Compound, Symmetry, System, Functional, Remark, Binding-energy shift of the Al 2p photoemission peak from its position in the defect-free material [eV]
alpha-Al2O3, R-3c, "F on O's site next to interstitial H, charge 0, atom: Al with 1 H at 1.73 Å, 5 O at 1.85 to 2.11 Å and 1 F at 2.16 Å, 1.7 Å from the defect", HSE06 ΔSCF on r2SCAN geometries, "such values missed their lab check, which had only other elements", 0.09